compound; symmetry; method; result
TiTa3Nb2; Cmmm; DFT-r2SCAN; "elastic constant (C44) 42.9 GPa; elastic constant (C55) 44.4 GPa; elastic constant (C66) 41.3 GPa"
PdPt2Bi4; C2/m; r2SCAN+rVV10; "reflectance (450 nm) 57 %; reflectance (550 nm) 66 %; reflectance (633 nm) 68 %; reflectance (650 nm) 69 %"